First-principles data

hybrid DFT (HSE06) gives a neutral vanadium-on-tungsten antisite defect (8-fold site) in W3V4 (I4/mmm) (35-atom cell, V-rich) (remark: doubtful: it includes the strain energy of another functional's geometry) a ΔE_f of 0.1 eV.
DFT (r2SCAN) predicts that a neutral indium vacancy defect (Vac_In) in In4AuNi (P4/mmm) (24-atom cell, from the pure elements) (remark: doubtful) has a ΔE_f of 1.4 eV.
DFT (PBEsol) gives a neutral gallium vacancy defect (Vac_Ga) in GaNiCe (P-62m) (27-atom cell, from the pure elements) a ΔE_f of 2.6 eV.
PET-MAD-S 1.6 (machine-learned potential) gives a neutral Pt vacancy in Ca2PtPd3Al4 (P-4m2) (40-atom cell, from the pure elements) a ΔE_f of 2.4 eV.
r2SCAN+rVV10 predicts that neutral interstitial oxygen (O_i) in Au2Ba5O8 (I4/mmm) (30-atom cell, from the pure elements) (remark: doubtful: it includes the strain energy of another functional's geometry) has a ΔE_f of 0.5 eV.
PET-OMAD-S (machine-learned potential) gives a neutral platinum vacancy defect (Vac_Pt) in PtZrSi2 (P21/m) (32-atom cell, from the pure elements) a ΔE_f of 3.0 eV.
DFT (PBEsol) gives a neutral copper vacancy defect (Vac_Cu) in InCuCl4 (I-4) (30-atom cell, from the pure elements) a ΔE_f of 0.5 eV.
DFT (r2SCAN) predicts that a neutral Sb-on-As antisite in Sc4AsSb3 (Cmmm) (32-atom cell, from the pure elements) has a ΔE_f of 0.8 eV.
LAK predicts that a neutral arsenic-on-aluminum antisite defect (As_Al) (site 4 of 4) in Al4N2PAs (R3m) (32-atom cell, from the pure elements) (remark: doubtful: it includes the strain energy of another functional's geometry) has a ΔE_f of 3.5 eV.
hybrid DFT (HSE06) predicts that a neutral antimony-on-bromine antisite defect (Sb_Br) (site 2 of 3) in Sr4SbBr5 (C2/m) (30-atom cell, from the pure elements) has a ΔE_f of 3.8 eV.
r2SCAN+D3(BJ) gives a neutral niobium vacancy defect (Vac_Nb) (site 1 of 2) in TiNb2HfO8 (Pm) (24-atom cell, from the pure elements) a ΔE_f of 6.3 eV.
DFT-LDA gives a neutral chlorine vacancy defect (Vac_Cl) (site 2 of 3) in rubidium copper trichloride (C2/c) (40-atom cell, from the pure elements) (remark: doubtful: it includes the strain energy of another functional's geometry) a ΔE_f of 2.4 eV.
N12 predicts that a neutral interstitial copper atom (Cu_i) in Cd10SSe5Te4 (P1) (40-atom cell, from the pure elements) (remark: doubtful: it includes the strain energy of another functional's geometry) has a ΔE_f of 1.3 eV.
DFT (PBEsol) predicts that a neutral gallium vacancy defect (Vac_Ga) (site 3 of 4) in AlGa4P2As3 (P1) (30-atom cell, from the pure elements) (remark: doubtful) has a ΔE_f of 3.7 eV.
DFT (PBEsol) predicts that a neutral vanadium-on-zinc antisite defect in ZnV2N (R-3m) (28-atom cell, from the pure elements) has a ΔE_f of 0.0 eV.
r2SCAN+rVV10 gives a neutral arsenic-on-antimony antisite defect (As_Sb) in Ga3InAs2Sb2 (Cmm2) (32-atom cell, from the pure elements) a ΔE_f of -0.5 eV.
PET-MAD-S 1.6 (machine-learned potential) gives a neutral polonium vacancy defect (Vac_Po) in Ga2Ag2Se3Po (C2) (32-atom cell, from the pure elements) a ΔE_f of 1.5 eV.
hybrid DFT (HSE06) gives a neutral titanium vacancy defect (Vac_Ti) in AlPtCoTi (R3m) (32-atom cell, from the pure elements) (remark: doubtful: it includes the strain energy of another functional's geometry) a ΔE_f of 4.3 eV.
AM05 gives a neutral oxygen vacancy defect (Vac_O) in barium cuprate (P3121) (36-atom cell, from the pure elements) (remark: doubtful: it includes the strain energy of another functional's geometry) a ΔE_f of 1.9 eV.
DFT (r2SCAN) predicts that a neutral titanium vacancy defect (Vac_Ti) (next to 12 Ti) in ZnTi4 (I4/mmm) (25-atom cell, Ti-rich) has a ΔE_f of 2.4 eV.
TM predicts that a neutral selenium vacancy defect (Vac_Se) (site 6 of 6) in a sheet of Ta4Co2PdSe12 (38-atom cell, from the pure elements) (remark: doubtful: it includes the strain energy of another functional's geometry) has a ΔE_f of 2.5 eV.
DFT (PBEsol) gives a neutral calcium-on-barium antisite defect (Ca_Ba) in PdCa3Ba (I4mm) (25-atom cell, from the pure elements) a ΔE_f of 0.0 eV.
optB88-vdW gives a neutral nickel vacancy defect (Vac_Ni) in Ni2TiSi6 (P-3m1) (36-atom cell, from the pure elements) (remark: doubtful: it includes the strain energy of another functional's geometry) a ΔE_f of 1.7 eV.
DFT (PBEsol) gives a neutral zirconium-on-palladium antisite defect (Zr_Pd) (site 1 of 4) in Pd9Zr2Y (P4/mmm) (24-atom cell, from the pure elements) a ΔE_f of 3.2 eV.